Calculated properties

At the r2SCAN+rVV10//rev-vdW-DF2 level, the step HCl* + O* → OH* + Cl* on Ru(0001) with a preadsorbed O coverage of 9.8 nm⁻² (cell cross-section 1.02 nm^2) (remark: the same calculation in rev-vdW-DF2 missed its lab check on clean surfaces' barriers; the clean surface's value is doubtful) shows a ΔETS relative to the clean surface (gas-phase reference for both) of 0.84 eV.
At the binary-encounter-Bethe (BEB) theory on Hartree-Fock orbitals with an ωB97M-V threshold level, gaseous GeMe3(dmp) (name: (3-dimethylaminopropyl)trimethylgermane) (remark: this method missed its lab check) shows a peak value of the total electron ionisation cross-section Q_ion of 27.8 Å².
According to HSE06 ΔSCF on r2SCAN+rVV10 geometries, a C atom (in C7H12NOZr; bonded to H, 2 C and Zr; one of 5 alike) of the adsorbed product of the step O-Zr(C5H5)(NMe2)2* + H2O → O-Zr(C5H5)(NMe2)(OH)* + HNMe2 (earlier: ZrCp(NMe2)3 binds at O-H and loses NMe2 as HNMe2) on hydroxylated hexagonal La₂O₃(0001) surface at a coverage of 10.0 OH nm⁻² (adsorbed at a surface density of 0.83 × 10¹⁴ per cm²) (remark: its lab check passed, but had no case like this; one of several forms of this termination; the surface is metastable, as it has a lower form; the product may have lower forms; a little less sure, as it converged slowly) has a C 1s core-level binding energy (CLBE, from the surface's pre-adsorption vacuum level, aligned to one measured peak) of 288.21 eV.
According to HSE06 hybrid DFT, the B_C-Sc_Si complex in 4H-carborundum (4H polytype, charge -1, spin 1/2, on the hexagonal site of C and the quasi-cubic site of Si, about Cs symmetry, nucleus: Si with 3 C at 1.88 to 1.89 Å and 1 B at 1.90 Å, 1.9 Å from the atom with the most spin, mean of 2 alike) has a spin-up minus spin-down electron count in the atom's Voronoi cell of 0.010 electrons, a s-orbital spin population in the atom's PAW sphere of -0.003 electrons, a spin-up minus spin-down p occupation in the atom's PAW sphere of -0.006 electrons and an integrated d spin density inside the atomic PAW sphere of 0.010 electrons.
According to PBE0-D3(BJ)/SMD//B3LYP-D4 with no outer waters, the aqueous conversion of [Ge(C7H4O3)(OH)4]²⁻ (octahedral, singlet, ligand bound by 1 carboxyl O and 1 phenolic O) to [Ge(C7H4O3)(OH)4]²⁻ (trigonal bipyramidal, singlet, ligand bound by 1 phenolic O) (ligand, in any protonation state: salicylate) (remark: not checked against measurements) has a standard Gibbs free energy change at 25 °C of 8.3 kJ/mol.
According to r2SCAN meta-GGA, the Y_Ge-Hᵢ complex in α-quartz germanium(IV) oxide (space group P3₁21) (q = 0) (remark: such values missed their lab check) has an O 1s EB(defective) − EB(pristine) in the initial-state picture for an atom 1.1 Å from the defect centre of 0.89 eV, an O 1s EB(defective) − EB(pristine) in the initial-state picture for an atom 2.2 Å from the defect centre of -1.37 eV, a Ge 2p EB(defective) − EB(pristine) in the initial-state picture for an atom 2.7 Å from the defect centre of 0.41 eV, an O 1s EB(defective) − EB(pristine) in the initial-state picture for an atom 2.8 Å from the defect centre of -1.41 eV, an initial-state chemical shift of the oxygen 1s binding energy, referenced to the perfect host, for the atom with the 3rd highest value among 3 distinct kinds located 3.1 Å from the centre of the defect of -1.38 eV and an oxygen 1s initial-state chemical shift in binding energy, referenced to the perfect lattice, for the atom with the 2nd highest value among 3 distinct kinds lying 3.1 Å from the centre of the defect of 0.23 eV.
According to PBEsol ΔSCF on r2SCAN+rVV10 geometries, a C atom (in C10H10Ni; bonded to H and 2 C, and to Si of the surface; one of 2 alike) of reacted NiCp2 (inserted into a surface Si-Si bond) on OH- and H-passivated Si(100)-2×1 (one of each per dimer, OH lining one side of the row and H the other) (adsorbed at a surface density of 0.85 × 10¹⁴ per cm²) (remark: not checked against measurements; the surface is metastable, as it has a lower form; other products may be lower) has a shift in C 1s core ionisation energy relative to carbon attached to 4 H in CH₄ gas of -2.06 eV.
According to r2SCAN+rVV10, a shorted capacitor of polar (Pca21) ZrO2 (001) on Ti-ended TiN(111) and under Mo(110) (8 cation planes thick, rock-salt TiN and bcc Mo strained to fit the film, abrupt single-domain model, polarization counted from cubic fluorite, polarized away from the top interface, at the interface that the polarization points away from) (remark: not checked against measurements) has an areal density of O(film)–Mo(electrode) contacts of 18.8 per nm², a minimum distance between O in the film and Mo in the electrode of 2.08 Å, a mean contact distance d(O_film–Mo_electrode) of 2.19 Å, an areal density of Zr(film)–Mo(electrode) contacts of 27.5 per nm², a minimum distance between Zr in the film and Mo in the electrode of 2.92 Å and a mean contact distance d(Zr_film–Mo_electrode) of 3.40 Å.
At the r2SCAN meta-GGA level, V dissolved in molybdenum monophosphide (space group P-6m2) (Δμi ≤ 0 and vacancy E_f ≥ 0 as the only bounds on the rich limits, no limits from other compounds) (remark: not checked against measurements) shows an equilibrium activation energy for diffusion by the interstitial mechanism, relative to its most stable site (Mo-rich limit) of 6.21 eV and an equilibrium activation energy for diffusion by the interstitial mechanism, relative to its most stable site (P-rich limit) of 7.62 eV.
According to r2SCAN+rVV10//rev-vdW-DF2, the decomposition of surface-bound CH₃C(O)₂CHC(CH₂)O to surface-bound CH₃C(O)₂CHC(CH)O and hydrogen adatom on Rh(100) (remark: the same calculation in rev-vdW-DF2 missed its lab check) has an Ea from the adsorbed reactant of 0.85 eV.
According to PBEsol ΔSCF on r2SCAN+rVV10 geometries, an N atom (in C6H4N3; bonded to N and C) of reacted benzotriazole (split into C6H4N3 (on Hf) and H (on O)) on clean m-HfO₂(-111) (adsorbed at a surface density of 0.76 × 10¹⁴ per cm²) (remark: not checked against measurements; other products may be lower) has a core-level N 1s binding-energy shift (relative to N bonded to N and C in gaseous benzotriazole) of -1.02 eV.
At the RPBE//rev-vdW-DF2 level, the reaction Si3H8* → SiH3SiHSiH3* + H* on Co/Si-terminated CoSi(100) precovered with 8.5 Cl per nm² (1.17 nm² cell) (remark: the surface itself rearranges; the layer rearranges into a higher form than its reference, and a lower one may exist; the barrier may be too low, as DFT didn't follow the whole path) shows a reverse Ea relative to isolated adsorbed products of 0.78 eV and a transition-state energy referenced to the vapor-phase reactant of 2.89 eV.
According to r2SCAN+rVV10//rev-vdW-DF2, the reaction CH4* → CH3* + H* on Al/Ir-terminated IrAl(110) precovered with 7.8 CH3 per nm² (1.02 nm² cell) (remark: not checked against measurements) has a ΔE_rxn (species adsorbed separately) of 0.85 eV.
At the RPBE on r2SCAN+rVV10 geometries level, single Zr atom on freestanding monolayer 1H-MoSe₂ with an O_Se substitutional defect in the upper face (remark: not checked against measurements; the top is a crossing of two electronic states; a trap on the path costs more to leave; from below, a trap on the path costs more to leave; the highest hop lies on one face, not in the crossing) shows a penetration barrier from above, relative to the landing site of 1.13 eV and a through-sheet diffusion barrier from below, starting at the landing site of 0.12 eV.
According to LAK on r2SCAN geometries, a Ga atom (bonded to 5 O at 1.83 to 2.08 Å) in amorphous In-Ga-Zn oxide (In:Ga:Zn = 2:3:1) (defect-free, quenched sample 6) (remark: such values missed their lab check; a learned potential made the glass) has a C_Q (e²qQ/h) of ⁷¹Ga of -26.5 MHz.
According to r2SCAN meta-GGA, an O atom (bonded to 2 In and 1 Ga; 3.65 Å from the defect) at interstitial H (charge -1; as a hydroxyl; nearest metals Ga at 2.5 Å, In at 2.5 Å, In at 2.7 Å, In at 2.7 Å and In at 2.8 Å) in amorphous In-Ga oxide (In:Ga = 1:1) (remark: such values missed their lab check; a learned potential made the glass; it may ionize in a larger cell; metals trap two of the electrons, and in HSE06 such forms are almost never as stable as charge +1; includes a lasting rearrangement of the glass) has a ¹⁷O QCC (C_Q) of 3.03 MHz and an EFG asymmetry parameter η of 0.51.